First-principles data

Lu(BH4)3 (Fm-3c)
functional: HSE06
theoretical E_gap: 6.03 eV

Rh4Sn3Te (Pm)
functional: HSE06
theoretical E_gap: 0.00 eV

ZrNbGa (P4/nmm)
functional: r2SCAN
theoretical E_gap: 0.00 eV

K5CuTeS2 (P4/mmm)
functional: HSE06
theoretical E_gap: 2.61 eV